Computed values

With harmonic transition-state theory on RPBE//rev-vdW-DF2, we obtain for the reaction Ru(CH2CHCH2)2(cod)* + O* → Ru(CH2CHCH2)(CH2CCH2)(cod)* + OH* on Ru(0001) (cod: 1,5-cyclooctadiene) a log10 of the forward rate coefficient in s⁻¹ per surface site at 200 °C, for unit coverages of the reactants of 0.0, a log10 of the forward rate coefficient in s⁻¹ per surface site at 300 °C, for unit coverages of the reactants of 2.3 and a log10 of the forward rate coefficient in s⁻¹ per surface site at 400 °C, for unit coverages of the reactants of 3.9.

Calculations on CH3CHOH* dissociation to CH2CHOH* + H* at the (111) surface of rhodium with harmonic transition-state theory on RPBE//rev-vdW-DF2 yield a log10 of the forward rate constant in s⁻¹ at 200 °C of 6.2, a log10 of the forward rate constant in s⁻¹ at 300 °C of 7.3, a log10 of the forward rate constant in s⁻¹ at 400 °C of 8.1 and a common logarithm of the rate constant of the back reaction in s⁻¹ per site, at 300 °C and unit coverages of 7.2.

Calculations on the reaction N2* → 2 N* on Si-terminated tetragonal WSi2(112) with harmonic transition-state theory on r2SCAN+rVV10//rev-vdW-DF2 (remark: the same calculation in rev-vdW-DF2 missed its lab check on barriers; the surface itself rearranges) yield a log10 of the forward rate constant in s⁻¹ at 200 °C of -1.1, a log10 of the forward rate constant in s⁻¹ at 300 °C of 0.6, a log10 of the forward rate constant in s⁻¹ at 400 °C of 1.9, a common logarithm of the rate constant of the back reaction in s⁻¹ per site, at 300 °C and unit coverages of -12.5 and a log10 of the reaction probability per incident gas molecule at 300 °C of -11.5.

Calculations on the ALD surface step SiH4* + F* → SiH3* + HF* on Mo(110) with 7.1 nm⁻² of preadsorbed F (1.12 nm² cell) with harmonic transition-state theory on optB88-vdW//rev-vdW-DF2 (remark: the same calculation in rev-vdW-DF2 missed its lab check on clean surfaces' barriers; the layer rearranges into a higher form than its reference, and a lower one may exist; an adsorbed state may be short-lived; it may split as it lands; only an estimate, as no saddle converged) yield a log10 of the forward rate coefficient in s⁻¹ per surface site at 200 °C, for unit coverages of the reactants of -1.1, a log10 of the forward rate coefficient in s⁻¹ per surface site at 300 °C, for unit coverages of the reactants of 1.4 and a log10 of the forward rate coefficient in s⁻¹ per surface site at 400 °C, for unit coverages of the reactants of 3.2.

With harmonic transition-state theory on rev-vdW-DF2, we obtain for the reaction Ru(tmm)* → Ru(CH2C(CH)CH2)* + H* on Al-terminated RuAl(100) precovered with 1.9 tmm per nm² (1.07 nm² cell, tmm: trimethylenemethane) (remark: this method missed its lab check on clean surfaces' barriers; the barrier may be too low, as DFT didn't follow the whole path; may be too fast, as any rise to the separated fragments isn't counted) a log10 of the forward rate constant in s⁻¹ at 200 °C of -4.2, a log10 of the forward rate constant in s⁻¹ at 300 °C of -1.2 and a log10 of the forward rate constant in s⁻¹ at 400 °C of 0.8.

Calculations on CH3C(CH2)CH3* dissociation to CH3C(CH)CH3* + H* at the (110) surface of tungsten with harmonic transition-state theory on rev-vdW-DF2 (remark: this method missed its lab check on barriers) yield a log10 of the forward rate constant in s⁻¹ at 200 °C of 9.9, a log10 of the forward rate constant in s⁻¹ at 300 °C of 10.5, a log10 of the forward rate constant in s⁻¹ at 400 °C of 11.0, a common logarithm of the rate constant of the back reaction in s⁻¹ per site, at 300 °C and unit coverages of 5.3 and a log10 of the reaction probability per incident gas molecule at 300 °C of 0.0.

With harmonic transition-state theory on r2SCAN+rVV10//rev-vdW-DF2, we obtain for the elementary step SiH2Br* → SiHBr* + H* on the Si-terminated (210) surface of TiSi (cell with b < c < a) (remark: the same calculation in rev-vdW-DF2 missed its lab check on barriers) a log10 of the forward rate constant in s⁻¹ at 200 °C of 9.9, a log10 of the forward rate constant in s⁻¹ at 300 °C of 10.5, a log10 of the forward rate constant in s⁻¹ at 400 °C of 10.9 and a common logarithm of the rate constant of the back reaction in s⁻¹ per site, at 300 °C and unit coverages of 11.6.

Calculations on the reaction Rh(CH3CH(CH2)CH3)(CO)2* → Rh(CH3C(CH2)CH3)(CO)2* + H* on Al/Rh-terminated RhAl(110) with harmonic transition-state theory on r2SCAN+rVV10//rev-vdW-DF2 (remark: the same calculation in rev-vdW-DF2 missed its lab check on barriers; the barrier may be too low, as DFT didn't follow the whole path) yield a log10 of the forward rate constant in s⁻¹ at 200 °C of 11.6, a log10 of the forward rate constant in s⁻¹ at 300 °C of 11.9, a log10 of the forward rate constant in s⁻¹ at 400 °C of 12.1 and a common logarithm of the rate constant of the back reaction in s⁻¹ per site, at 300 °C and unit coverages of 2.5.

With harmonic transition-state theory on rev-vdW-DF2, we obtain for the reaction SiH3* → SiH2* + H* on Si-terminated tetragonal MoSi2(112) (remark: this method missed its lab check on barriers; the saddle has no imaginary mode on a rigid slab) a log10 of the forward rate constant in s⁻¹ at 200 °C of 8.9, a log10 of the forward rate constant in s⁻¹ at 300 °C of 9.3, a log10 of the forward rate constant in s⁻¹ at 400 °C of 9.6 and a common logarithm of the rate constant of the back reaction in s⁻¹ per site, at 300 °C and unit coverages of 7.0.

With harmonic transition-state theory on r2SCAN+rVV10//rev-vdW-DF2, we obtain for the reaction Al(CH3CH(CH2)CH3)(Cp)* → Al(Cp)* + CH3CH(CH2)CH3* on Al-terminated Al3Ti(110) (remark: the same calculation in rev-vdW-DF2 missed its lab check on barriers; no saddle, as the path falls straight to the products) a log10 of the forward rate constant in s⁻¹ at 200 °C of 11.8, a log10 of the forward rate constant in s⁻¹ at 300 °C of 12.0, a log10 of the forward rate constant in s⁻¹ at 400 °C of 12.1 and a common logarithm of the rate constant of the back reaction in s⁻¹ per site, at 300 °C and unit coverages of 11.1.

Calculations on *COH → *CO + *H on the Al/Sc-terminated Al3Sc(111) facet with harmonic transition-state theory on RPBE//rev-vdW-DF2 yield a log10 of the forward rate constant in s⁻¹ at 200 °C of 8.5, a log10 of the forward rate constant in s⁻¹ at 300 °C of 9.3, a log10 of the forward rate constant in s⁻¹ at 400 °C of 9.9 and a common logarithm of the rate constant of the back reaction in s⁻¹ per site, at 300 °C and unit coverages of -3.6.

Calculations on the reaction Mo(N(CH3)2)3(NH2)* → Mo(N(CH3)2)2(NH2)* + N(CH3)2* on Mo/N-terminated β-Mo2N(001) with harmonic transition-state theory on optB88-vdW//rev-vdW-DF2 (remark: the same calculation in rev-vdW-DF2 missed its lab check on barriers; the barrier may be too low, as DFT didn't follow the whole path) yield a log10 of the forward rate constant in s⁻¹ at 200 °C of 4.8, a log10 of the forward rate constant in s⁻¹ at 300 °C of 6.0, a log10 of the forward rate constant in s⁻¹ at 400 °C of 6.9 and a common logarithm of the rate constant of the back reaction in s⁻¹ per site, at 300 °C and unit coverages of 3.3.